First-principles data

compound, symmetry, case, functional, minimum C-Ta distance [Å], C offset from the nearest ideal Ta position [Å], jump length λ of the carbon atom [Å]
Ta, Im-3m, "C_i diffusion, highest-energy TS for 3D migration, C neighbors: 4 Ta", r²SCAN, 2.06, 1.85, 1.65